Computed values

We ran r²SCAN on Tl2Sb [I4/mmm] and found that its net moment is 0.00 μB/atom.
We ran r²SCAN on monoclinic LiTaSiO₅ [Cc, #9] and found that its net moment is 0.00 μB/atom.
We ran r2SCAN+rVV10 on hexagonal ZrIBr [P-6m2, #187] and found that its net moment is 0.00 μB/atom.
When tetragonal CsPt₂Bi₂ [I4/mmm, #139] is calculated with PBE, the net moment is 0.00 μB/atom.
We ran r²SCAN on Zr5Sb3P [P63/mcm] and found that its net moment is 0.00 μB/atom.
When tetragonal scheelite bismuth orthovanadate is calculated with r²SCAN, the net moment is 0.00 μB/atom.
When monoclinic La₂SiBr₂ [P2₁/m, #11] is calculated with PBEsol, the net moment is 0.00 μB/atom.
We ran PBEsol on monoclinic Na₂LiF₃ [C2/c, #15] and found that its net moment is 0.00 μB/atom.
When trigonal CaMg₂P₂ [P-3m1, #164] is calculated with r²SCAN, the net moment is 0.00 μB/atom.
We ran PBE+D3 on hexagonal hydrogen chloride [P6₃/m, #176] and found that its net moment is 0.00 μB/atom.
We ran r²SCAN on tetragonal BaAgGe₃ [I4mm, #107] and found that its net moment is 0.00 μB/atom.
We ran r²SCAN on cubic AuSnSb [P2₁3, #198] and found that its net moment is 0.00 μB/atom.